Simulation summary

DFT-r2SCAN predicts that CuSnU in No. 194 has a formation energy of -0.20 eV per atom.
r²SCAN+rVV10 predicts that C$_{12}$H$_{10}$Br$_{4}$ in No. 2 has a formation energy of -0.01 eV per atom.
DFT-r2SCAN predicts that Ti2CrCu in P4/mmm has a formation energy of -0.01 eV per atom.
r²SCAN+rVV10 predicts that Bi$_{3}$In$_{2}$Sn$_{2}$ in No. 65 has a formation energy of 0.08 eV per atom.